DFT results

compound; system; functional; remark; result
amorphous Al₂O₃ surface with an OH density of 7.2 nm⁻²; "reaction C3H9Si* + H2 → C3H10Si + H* at a full inhibitor layer of hexamethyldisilazane (bound by SiMe3(NHSiMe3) + H* → SiC3H9* + SiC3H11N; 2.7 per nm²), 1.11 nm² of surface per supercell"; r²SCAN+rVV10; "one patch of a glass that a learned potential made; the slab has a lower form"; newly formed H-O bond length in the product 0.96 Å
methylated a-SiO₂ slab modeling SiOCH, bearing 2.8 Si-CH₃ groups and 1.4 OH groups per nm²; "reaction C3H9Si* + H2 → C3H10Si + H* at a full inhibitor layer of (diethylamino)trimethylsilane (bound by SiMe3(NEt2) + H* → SiC3H9* + C4H11N; 0.7 per nm²), 1.45 nm² of surface per supercell"; r²SCAN+rVV10; "one patch of a glass that a learned potential made; the slab may have a lower form"; newly formed H-O bond length in the product 0.96 Å
amorphous WO3 with 4.1 OH per nm² (a model of tungsten's native oxide); "reaction RuCp2 → C10H9Ru* + H* (by C-H scission; RuCp2 = bis(cyclopentadienyl)ruthenium), 1.46 nm² cell"; r²SCAN+rVV10; one patch of a glass that a learned potential made; "newly formed H-O bond length in the product 0.98 Å; newly formed C-W bond length in the product 2.14 Å"
model Ru native oxide: disordered RuO₂ overlayer on Ru(0001), 3.8 OH per nm²; reaction O-H* + RuO4 → O* and (RuO4·H)*, 1.57 nm² of surface per supercell; r²SCAN+rVV10; "one patch of a glass that a learned potential made; other bonds change too"; newly formed H-O bond length in the product 1.00 Å
amorphous Ta2O5 with 4.7 OH per nm²; "reaction C3H9Si* + H2 → C3H10Si + H* at a full inhibitor layer of (dimethylamino)trimethylsilane (bound by SiMe3(NMe2) + H* → SiC3H9* + C2H7N; 3.9 per nm²), 1.27 nm² cell"; r²SCAN+rVV10; "one patch of a glass that a learned potential made; the slab has a lower form"; newly formed H-O bond length in the product 0.96 Å
bare W(110); "reaction C2H5O* → C2H4 + OH* at a full inhibitor layer of ethanol (bound by EtOH → C2H5O* + ½ H2; 6.7 per nm²), 1.48 nm² cell"; r²SCAN+rVV10; -; newly formed H-O bond length in the product 0.97 Å
TiN(111) surface with a full O monolayer at bulk-continuation N sites, one in three O present as O-H; reaction O-H* + MoOF4 → O-MoF4(OH)*, 0.93 nm² of surface per supercell; r²SCAN+rVV10; -; "newly formed H-O bond length in the product 1.01 Å; newly formed Mo-O bond length in the product 2.27 Å"
OH-terminated 4H-SiC(0001) (one OH per surface Si atom); reaction O-H* + MoOCl4 → O-MoCl4(OH)*, 0.98 nm² of surface per supercell; r²SCAN+rVV10; on the hexagonally stacked one of this polytype's two terraces; "newly formed H-O bond length in the product 1.04 Å; newly formed Mo-O bond length in the product 1.95 Å"